lanthanum zirconium tantalum oxide (LaZrTaO6) (No. 163) / MACE-MPA-0 (machine-learned potential) / bulk modulus B 134 GPa
omega-phase titanium, uniaxial [0001] strain of -1.5% / HSEsol / calculated energy gap 0.00 eV; vs measured: unstrained Ti (hexagonal): band gap 0 eV (a metal, no gap)
barium cadmium oxide (Ba2CdO3) (No. 164) / EV93 / effective mass of electrons 0.44 m0
niobium molybdenum oxide (Nb2MoO8) (No. 35) / DFT-r2SCAN / orientationally averaged effective hole mass (harmonic average) 2.255 m0
calcium gold zinc silicide (CaAuZn2Si) (No. 107), uniaxial [100] strain of -2.4% / r2SCAN+SOC / electronic density of states near the Fermi level (within about 0.2 eV) 0.305 states/eV per atom / energy relative to the unstrained structure 4.085 meV atom⁻¹ / σ_uniaxial (tensile > 0) -2.728 GPa
potassium lithium tin sulfide (KLiSnS2) (No. 12) / DD-RSH-CAM / calculated lowest direct bandgap 3.143 eV
cesium gold cadmium selenide (CsAuCdSe2) (No. 67), under biaxial strain of -0.75% in the (001) plane / PBEsol+D3 / calculated energy gap 1.55 eV
TiNb2WN4 (Pmm2) / PET-OMAD-S (machine-learned potential) / lowest q = 0 optical phonon frequency ν_opt (minus sign if imaginary) 152.6 cm-1
Bi2AsSe2 (No. 12) / SevenNet-l3i5 (machine-learned potential) / Debye temperature from elastic constants 115.8 K
TiSi2-type titanium digermanide, under biaxial strain of +1% in the (100) plane / MS-PBEl / electronic density of states near the Fermi level (within about 0.2 eV) 0.364 states/eV per atom / energy relative to the unstrained structure 2.985 meV atom⁻¹ / average of the two in-plane principal stresses (tension taken as positive) 2.897 GPa
MgGdCu2 (Fm-3m) / DFT-HSE06 / bulk modulus B 65 GPa
Sc2ZnGa intermetallic (No. 225) / DFT-PBEsol / resistivity ρ at 300 K 24.6 μΩ-cm